Computed values

compound, symmetry, theory, remark, formation energy per atom [eV per atom]
ZrPt₆Cu, P4/mmm, vdW-DF-C09, doubtful: it includes the strain energy of another functional's geometry, -0.59
GaAl₅P₅Sb, P3m1, r²SCAN, -, -0.58
Ga₆PAs₂Sb₃, P1, GGA-PBEsol, doubtful: it relaxed to a cell whose proportions differ from the given one's by over 8%, -0.19
ZrCr₆Ge₆, P6/mmm, SOGGA, -, -0.31
PbMg₂SeTe₂, Cm, GGA-PBEsol, -, -0.67
Sr2Ta2O7, C2/m, GGA-PBEsol, -, -3.04
Zr5W3, P4/mmm, SevenNet-l3i5 (machine-learned potential), doubtful: it relaxed to a cell whose proportions differ from the given one's by over 8%, 0.10
V₂InGe, P4/mmm, r²SCAN, -, 0.06
Rb₂PtF₆, P3̄m1, PET-MAD-S 1.6 (machine-learned potential), -, -2.42
ScCr8CoSi2, I41/amd, GGA-PBE, -, -0.03
NiPt2, Cmmm, GGA-PBEsol, -, -0.06
C₄H₇N₃Te₂, P2₁/c, DFT-LDA, doubtful: it includes the strain energy of another functional's geometry, -0.03